{"formula": "orthorhombic-I HfO2", "sg": "Pbca", "case": "interstitial H, in the growth that favours it most", "xc": "r2SCAN with HSE06 band edges", "formation energy at the VBM for charge state +1 [eV]": -1.91, "formation energy at the VBM for charge state -1 [eV]": 6.46}
{"formula": "triclinic Y₄Zr₃O₁₂", "sg": "P1̄, triclinic", "case": "native oxygen interstitial, in the growth regime where the defect forms most readily", "xc": "r2SCAN with HSE06 band edges", "formation energy at the VBM for charge state +2 [eV]": 0.67, "formation energy at the VBM for charge state +1 [eV]": 0.94, "formation energy at the VBM for charge state 0 [eV]": 1.87, "formation energy at the VBM for charge state -1 [eV]": 4.44, "formation energy at the VBM for charge state -2 [eV]": 5.78}
{"formula": "tetragonal ZrOTe", "sg": "P4/nmm, tetragonal", "case": "native oxygen interstitial, in the growth regime where the defect forms most readily", "xc": "r2SCAN+rVV10 with HSE06 band edges", "remark": "further charges may be stable", "formation energy at the VBM for charge state 0 [eV]": 1.91, "formation energy at the VBM for charge state -2 [eV]": 5.01}
{"formula": "KCu2NbSe4", "sg": "Ama2", "case": "Nb vacancy, in the growth that favours it most", "xc": "r2SCAN+rVV10 with HSE06 band edges", "formation energy at the VBM for charge state +1 [eV]": 1.07, "formation energy at the VBM for charge state 0 [eV]": 1.62, "formation energy at the VBM for charge state -1 [eV]": 2.70, "formation energy at the VBM for charge state -3 [eV]": 6.26, "formation energy at the VBM for charge state -4 [eV]": 8.92, "formation energy at the VBM for charge state -5 [eV]": 11.51}